Calculations on Tl3PS4 (Pnma, #62) with r2SCAN+rVV10 shifted to the HSE06 gap yield a calculated energy difference ΔE (absorption onset minus band gap) of 0.36 eV, an optical absorption edge at 10 μm⁻¹ (direct transitions only) of 3.23 eV, a direct absorption coefficient at 589 nm of 0.00 per μm and a η_max of an ideal 0.5 μm thick solar cell (direct transitions only) of 4.9 %. Calculations on Rb2Y2NpO6 (C2/m, #12) with r2SCAN+U yield an EFG Vzz (Rb) of -8.97 ×10²¹ V/m², a η of the EFG at Rb of 0.06, a magnitude of CQ(Rb) of 28.9 MHz, a highest Rb NQR frequency of 14.5 MHz, an EFG Vzz (Y) of 10.7 ×10²¹ V/m² and a η of the EFG at Y of 0.11. With r2SCAN, we obtain for BiCuF6 (Fm-3m, #225) a ΔHf of -2.09 eV/atom. With r2SCAN+rVV10, we obtain for C6H3ClF3NO (P21/c) an EFG Vzz (O) of -13.5 ×10²¹ V/m², a η of the EFG at O of 0.57, a magnitude of CQ(O) of 8.34 MHz, a highest O NQR frequency of 2.37 MHz, an EFG Vzz (N) of -3.70 ×10²¹ V/m² and a η of the EFG at N of 0.81. With r2SCAN, we obtain for Rh3Zn2 (P4/mmm) (remark: metallic, and in good metals electrons carry most of the heat) a B/G of 2.48, a longitudinal sound velocity of 5.44 km s⁻¹, a shear sound velocity of 2.79 km s⁻¹, a mean sound speed of 3.12 km s⁻¹, a Debye temperature (ΘD) of 391 K and a minimum lattice thermal conductivity κ_min of 1.1 W m-1 K-1. Calculations on Pt6AgZn10 (P-31m, #162) with r2SCAN yield a ρ × λ (worst axis) of 13.2 ×10⁻¹⁶ Ω m². With r2SCAN, we obtain for Ga4SnO7 (Pmn21, #31) a VB1–VB2 splitting of 0.00 eV. With r2SCAN+rVV10, we obtain for IrBrCl2 (Cm) an effective mass of holes in the b direction of 1.8 m_e, a m*h (16° off [10−1]) of 2.0 m_e and a m*h (19° off [101]) of 4.8 m_e. With r2SCAN+rVV10 shifted to the HSE06 gap, we obtain for CdClF (R-3m, #166) a static index of refraction (electronic only) of 1.76, a high-frequency dielectric constant of 3.10, an index of refraction n for 589 nm light of 1.79, a long-wavelength birefringence of 0.035, an optical anisotropy Δn (589 nm) of 0.037 and a reciprocal dispersive power of 40. With r2SCAN, we obtain for Np-237 Moessbauer spectrometry of Li3NpSb2Se6 (C2/m, #12) a Np isomer shift δ (vs. NpAl2) of 23 mm/s. With r2SCAN, we obtain for NaPb2IO6 (P21/c, #14) a stiffness coefficient c44 of 28.1 GPa, a stiffness coefficient c55 of 22.0 GPa, a stiffness coefficient c66 of 32.6 GPa, a stiffness coefficient c15 of -2.6 GPa, a stiffness coefficient c25 of -10.5 GPa and a stiffness coefficient c35 of -0.6 GPa. With r2SCAN, we obtain for Ti4AuGaN2 (P-6m2, #187) a Bader volume averaged over Ti sites of 9.6 Å³, a Bader volume averaged over Au sites of 23.1 Å³, a Bader volume averaged over Ga sites of 20.9 Å³ and a Bader volume averaged over N sites of 11.3 Å³. Calculations on HgFeF6 (P-1) with r2SCAN+U yield a ΔE to next VB (same spin) of 0.37 eV. With r2SCAN+rVV10, we obtain for C18H17FO2S (P-1) an electron DOS mass mde of 6.4 m_e, a conduction band effective density of states Nc at 300 K of 4.1e+20 per cm³, an energy difference between the first and second conduction bands of 0.06 eV, a mh* of 8.9 m_e, an effective hole mass for density of states calculations of 8.9 m_e and an effective DOS Nv (T = 300 K) of 6.7e+20 per cm³. With r2SCAN, we obtain for AgSn(SO4)2 (R-3, #148) a Bader volume averaged over Ag sites of 19.2 Å³, a Bader volume averaged over Sn sites of 13.8 Å³, a Bader volume averaged over S sites of 3.5 Å³ and a Bader volume averaged over O sites of 13.9 Å³. With r2SCAN+U, we obtain for Rb3PbMn2F9 (P-3m1, #164) a ΔE to next VB (same spin) of 0.21 eV. With HSE06, we obtain for BiSb7Te12 (C2/m, #12) a calculated electronic band gap of 0.48 eV. With r2SCAN+rVV10, we obtain for C16H22Cl6F2N2Sn (P-1, #2) a number of 5p electrons per tin atom in filled states of 1.1, a normalized first moment of the occupied Sn 5p projected density of states about the VBM of -3.45 eV, a number of 2p electrons per carbon atom in filled states of 2.9, a normalized first moment of the occupied C 2p projected density of states about the VBM of -4.52 eV, a number of 3p electrons per chlorine atom in filled states of 5.5 and a normalized first moment of the occupied Cl 3p projected density of states about the VBM of -1.65 eV. With r2SCAN, we obtain for Hf3NbZn8 (R3m) a DOS at the Fermi level of 0.48 per eV per atom. Calculations on Cs2LiMoF6 (Fm-3m, #225) with r2SCAN+U yield a largest on-site spin moment (sphere-integrated) of 1.77 Bohr magnetons. Calculations on NiPdPtGa (F-43m, #216) with r2SCAN yield an absorption cross section per unit volume of a small sphere in water from 400 to 700 nm of 17 μm²/μm³ and an absorption cross section per unit volume of a small sphere in water from 700 to 1350 nm of 6.0 μm²/μm³. With r2SCAN+rVV10, we obtain for OsCl3F (Pmma) a volume per atom of 20.5 A^3/atom. Calculations on Ag2Ga8Al (C2/m, #12) with r2SCAN yield a Bader volume averaged over Ag sites of 21.7 Å³, a Bader volume averaged over Ga sites of 19.4 Å³ and a Bader volume averaged over Al sites of 10.6 Å³. With r2SCAN+rVV10, we obtain for Cs2PaSe3 (C2/m, #12) an electron DOS mass mde of 8.0 m_e, a conduction band effective density of states Nc at 300 K of 5.7e+20 per cm³, a ΔE to next CB (same spin) of 0.02 eV, an effective hole mass for density of states calculations of 27 m_e, an effective DOS Nv (T = 300 K) of 3.6e+21 per cm³ and a ΔE to next VB (same spin) of 1.53 eV.